First-principles data

| formula | system | theory | remark | result |
|---|---|---|---|---|
| low-density a-InGaZnO₄ model with ρ = 5.53 g·cm⁻³ | Zn atom (bonded to 4 O; 3.04 Å from the defect) at an O vacancy holding one H (charge -1; as H on metal; the missing O was bonded to 2 In and 1 Ga; nearest metals Ga at 2.0 Å, In at 2.6 Å, In at 2.9 Å, Ga at 2.9 Å and Zn at 3.3 Å) | DFT-r2SCAN | such values missed their lab check; a learned potential made the glass; metals trap two of the electrons, and in HSE06 such forms are almost never as stable as charge +1 | ⁶⁷Zn C_Q 21.3 MHz; quadrupolar asymmetry 0.32 |
| amorphous SiO₂ film surface with an areal OH density of 4.1/nm² | reaction OH* + CF3C2H4SH → C3H4F3S* + H2O, 1.45 nm² cell, gas at 10 Pa | transition-state theory on rev-vdW-DF2//r²SCAN+rVV10 | this method missed its lab check on sticking probabilities; an unconfirmed saddle; one patch of a glass that a learned potential made; the slab has a lower form; with estimated vibrations | activation energy for reaction out of the adsorbed state from the Arrhenius equation at 250 °C 1.37 eV; decadic logarithm of the rate coefficient in s⁻¹ for reaction out of the adsorbed state at 250 °C -1.2; log10(k_−1/s⁻¹) for the reverse step at 250 °C 9.4; log10 of the reaction probability at 250 °C -13.0 |
| bare Ru(0001) | C atom (in C14H16Ru; bonded to 3 C and Ru; one of 2 alike) of reacted Ru(EtCp)2 (split into C14H16Ru (on Ru) and 2 × H (on Ru)), coverage 0.99 per nm² | RPBE ΔSCF on r²SCAN+rVV10 geometries | not checked against measurements; other products may be lower; the hole is probably overscreened in this small cell | core-level C 1s binding-energy shift (relative to C bonded to 3 C and Ru in gaseous Ru(EtCp)2, after adding the adsorbate-free surface's work function) 0.04 eV |
| amorphous Al₂O₃ film surface with an areal OH density of 7.2/nm² | reaction O-H* + butanal → O-(butanal·H)*, 1.11 nm² cell, gas at 10 Pa | transition-state theory on rev-vdW-DF2//r²SCAN+rVV10 | this method missed its lab check on sticking probabilities; includes a surface proton's move; one patch of a glass that a learned potential made; other bonds change too; the product can fall back, so it assumes a further step that takes 1 s; the slab has a lower form; with estimated vibrations | log10 of the net turnover frequency in s⁻¹ at 150 °C, neglecting competing reactions -14.3; log10 of the net turnover frequency in s⁻¹ at 250 °C, neglecting competing reactions -14.4; log10 of the net turnover frequency in s⁻¹ at 350 °C, neglecting competing reactions -14.5; log10 of the net turnover frequency in s⁻¹ at 450 °C, neglecting competing reactions -14.5 |
| SiH(NMe2)3 adsorbed on Si(111), with one CH3 on each top Si atom | coverage 0.87 per nm², intact | r²SCAN+rVV10 | not checked against measurements | ΔE_ads (negative means binding) -0.48 eV |
| HCl/hydroxylated m-HfO₂(1̄11), OH density 2.3 nm⁻² terminal and 2.3 nm⁻² bridging | coverage 0.76 per nm², reacted: split into Cl (on Hf) and H (on O), 1 Cl-H bond opened | rev-vdW-DF2//r²SCAN+rVV10 | not checked against measurements; other products may be lower | reaction energy for chemisorption from the gas, with reaction at the surface (negative = exothermic) -1.46 eV |
| reaction Mo(PhEt)2* + O* → Mo(PhEt)* + cyclo[C(CH2CH3)(O)CHCHCHCHCH]* on Mo(110) precovered with 4.6 O per nm² | 1.75 nm² cell, PhEt: ethylbenzene | optB88-vdW//rev-vdW-DF2 | the same calculation in rev-vdW-DF2 missed its lab check on clean surfaces' barriers; only an estimate, as no saddle converged | E_TS − E_IS, with the reactants adsorbed separately as the initial state 1.29 eV |